Computed values

formula  space group  functional  absolute value of the nuclear quadrupole coupling constant of hydrogen [MHz]  max. NQR freq. (H) [MHz]
Co5V2O8(OH)4  C2/m, #12  r2SCAN+U  0.286  0.216